First-principles data

β-Si3N4(10-10) surface with 4.5 NH2/nm² and 4.5 NH/nm², recoil ejection of H from the surface, H knocked outward at 0° to the surface normal, no atom higher, 1 H-N bond to the substrate, 1.32 nm² supercell at 0 K by r2SCAN meta-GGA -> pre-recoil H–N bond distance between the kicked species and the surface 1.02 angstrom, pre-kick Bader charge of the kicked H 0.41 e, average Bader charge on the bonded N neighbours prior to recoil -1.64 e